Computed values

- MgZnLa2Ge2 [Immm], on the lattice of MgZnLa2Sn2: HSE06 Debye temperature from elastic constants 265.7 K
- HfZrCo2Zn2 [Amm2], +3% shear strain between [010] and [100]: r²SCAN nearest-neighbor distance averaged over all atoms 2.539 angstrom, d_min(Zr–first shell) 2.642 angstrom, first-shell Zr bond distance (max.) 3.357 angstrom
- zirconium germanate [R-3m]: LDA E_f -2.6 eV per atom
- Na3Mn2BiO6 [C2], +2.25% biaxial strain in the (001) plane, other dimensions held: MACE-MPA-0 (machine-learned potential) strain energy 9.621 meV/atom, average in-plane stress (σxx + σyy)/2 (tensile > 0) 5.006 GPa
- ZrTaPt8 [Cmmm], on the lattice of ZrTaAu8: WC near-Fermi-level density of states (DOS, window half-width ≈ 0.2 eV) 1.488 states/eV per atom
- BiCl5 [P6_3/mmc]: r²SCAN (remark: doubtful) mh* (harmonic average over directions) 4.401 m_e
- sinoite (disilicon dinitride oxide), +1.2% shear strain between [100] and [010]: PBEsol mh* (harmonic average over directions) 2.327 m_e, strain energy 0.392 meV/atom, stress in shear 0.873 GPa
- CrRh4NiZn2 [P4/mmm]: PBEsol near-Fermi-level density of states (DOS, window half-width ≈ 0.2 eV) 1.252 states/eV per atom
- Li8Sn [I4/mmm]: PBEsol near-Fermi-level density of states (DOS, window half-width ≈ 0.2 eV) 0.359 states/eV per atom, C11 42.36 GPa, C12 1.73 GPa, C13 7.91 GPa, C33 50.93 GPa, C44 12.74 GPa
- Ti3Ge [Pm-3n]: r²SCAN reflectance at 589 nm 59.45 %, index of refraction n for 589 nm light 2.362, index of refraction n for 193 nm light 2.222, extinction coefficient at 193 nm 2.368
- MgPbS2 [Pmc21]: SCAN (remark: doubtful: it includes the strain energy of another functional's geometry) E_f -1.0 eV per atom
- MnFe3Pd3Ni [Pmm2]: PBEsol volume 13 Å³/atom
- SrRuAl2 [Cmcm]: M06-SX near-Fermi-level density of states (DOS, window half-width ≈ 0.2 eV) 0.447 states/eV per atom
- ZrPt2Se6 [C2/m], +1.2% biaxial strain in the (001) plane: rev-vdW-DF2 volume 23 Å³/atom
- ZrTeF2 [Pmmn]: r²SCAN E_f -2.7 eV per atom
- In2Ga4SeS5 [Cm]: r²SCAN+D3(BJ) effective mass of electrons 0.20 m_e